Computed values

At the OFR2 level, beta-TeO$_{3}$ ([0001] axis strained uniaxially by +3%) shows a strain energy per atom of 6.242 meV per atom and an axial stress under uniaxial loading (tensile positive) of 5.877 GPa.